| crystal | symmetry | case | theory | remark | result |
|---|---|---|---|---|---|
| asymmetric Σ3 (551̄)/(117) [11̄0] tilt boundary in diamond-cubic silicon | - | - | HSE06 hybrid DFT | from thin grains and few k-points, so it can be tenths of an eV off; the two grains' band edges are offset, which narrows the gap; may depend on the cell's size | calculated Eg 0.71 eV; energy of the highest occupied state relative to the bulk valence-band top 0.27 eV; lowest empty level relative to the bulk CBM -0.12 eV |
| C_Si + H near the SiO₂/Si(001) interface | - | depth in Si = 3.8 Å, relative to interface 1 | r2SCAN meta-GGA | one site in one model; not checked against measurements | binding energy ΔEb at EF − EV(Si) = 0 (reference: H interstitial 7.1 Å into the Si, positive for a bound state) 0.78 eV; energy gained on trapping H from an interstitial site 7.1 Å deep in the Si with EF at Si midgap 1.16 eV; hydrogen binding energy relative to its interstitial position 7.1 Å into the silicon (Fermi energy at the conduction-band minimum of Si, positive if favourable) 1.17 eV |
| bare TiN(100) | - | MoO2Cl2 adsorbed on a full inhibitor layer of acetic acid (bound by AcOH → C2H3O2* + ½ H2; 5.6 per nm²), 1.78 nm² cell, gas at 10 Pa | transition-state theory on r2SCAN+rVV10 | not checked against measurements; the adsorbed precursor is ionized, so this holds only at about one per cell; with estimated vibrations | log10 of the equilibrium fractional coverage by the intact molecule at 400 °C, ignoring reactions -7.3 |
| O vacancy close to the o-Hf₀.₅Zr₀.₅O₂(100)/a-SiO₂ heterointerface | - | 4.5 Å into orthorhombic Hf₀.₅Zr₀.₅O₂ from interface 1, site bonded to 2 Hf + 1 Zr | HSE06 hybrid DFT | one site in one model; this method missed its lab check | vertical level above valence band of orthorhombic Hf0.5Zr0.5O2 (charge +1 to 0) 5.12 eV; E_rel (q: +1 → 0, after the vertical transition) 0.92 eV; vertical level above valence band of orthorhombic Hf0.5Zr0.5O2 (charge 0 to +1) 3.19 eV; E_rel (q: 0 → +1, after the vertical transition) 1.01 eV; ΔQ (+1/0) 3.6 amu^½ Å |
| gaseous AlBr3(NHMe2)⁻ | - | doublet, anion of: tribromo(dimethylamine)aluminium | ωB97X-D3(BJ) | - | max. bond angle Br-Al-N 96 deg |
| gas-phase ligand exchange between NbBr₅ and Al(CH₃)₃ to form Nb(CH₃)Br₄ and Al(CH₃)₂Br | - | - | CCSD(T)//ωB97X-D3(BJ) | not checked against measurements | ΔHr(T = 298 K) -49.8 kJ mol⁻¹ |
| single Mo adatom on the Ru(0001) surface alloy with 25 at.% Cu in the outermost layer | - | - | r2SCAN+rVV10 | this method missed its lab check on metal adatoms; the program warned about an electronic state; the slab's magnetism may be an artefact; the added element's arrangement is assumed | adatom binding energy relative to the free atom (negative = bound) -5.186 eV |
| ScAl | Pm3̄m, No. 221 | bound F–vacancy pair, with the vacancy on the Al site, | RPBE on rescaled r2SCAN geometries | not checked against measurements | log₁₀ cv for 50% F trapping at 100 °C (cv in vacancies per host atom) -17.0; log₁₀ cv for 50% F trapping at 400 °C (cv in vacancies per host atom) -9.5; log₁₀ cv for 50% F trapping at 800 °C (cv in vacancies per host atom) -6.1 |
| (Y, P) co-doped TiO₂ in the α-PbO₂ structure (1 Y and 1 P on Ti sites per 8 f.u.) | - | lowest-energy config. found, stress σ = 0, s.g. C2 | r2SCAN+rVV10 | not checked against measurements; the α-PbO2-type cell is partly reconstructed; the α-PbO2-type cell's phonons weren't tested | length of the shortest cell axis 4.540 angstrom; intermediate lattice parameter 4.881 angstrom; longest unit-cell edge 5.860 angstrom; formula-unit volume 32.28 Å^3; largest displacement magnitude u_max from ideal positions 0.96 angstrom |
| OH-terminated α-cristobalite SiO₂(101) bearing 4.9 single Si–OH groups per square nanometer | - | O atom (in a molecule with no bond to the surface; bonded to C; accepting 2 H bonds from O) of intact adsorbed hexafluoroacetylacetone (enol), coverage 0.61 × 10¹⁴ cm⁻² | PBEsol ΔSCF on r2SCAN+rVV10 geometries | its lab check passed, but had no case like this | O 1s core ionization energy (relative to the vacuum level of the surface with no adsorbate, calibrated using one experimental peak) 538.91 eV; O 1s relative binding energy (substrate line set to zero) 0.96 eV |
| a-In–Ga–Zn–O with cation ratio In:Ga:Zn = 3:2:1 | - | O atom (bonded to 3 In and 1 Zn; 3.94 Å from the defect) at an O vacancy holding two H (charge +2; as one H on metal and a hydroxyl; the missing O was bonded to 2 In and 1 Zn; nearest metals In at 1.9 Å, Zn at 2.3 Å, In at 2.6 Å, Ga at 2.9 Å and Ga at 3.3 Å) | r2SCAN meta-GGA | such values missed their lab check; a learned potential made the glass | ¹⁷O quadrupolar coupling constant C_Q 3.10 MHz; ηQ 0.15 |
| Cu₆₅O₃₅ as a non-crystalline solid | - | melt-quench model | LDA on PBEsol geometries | a learned potential made the glass | DOS at EF 0.57 states/(eV atom) |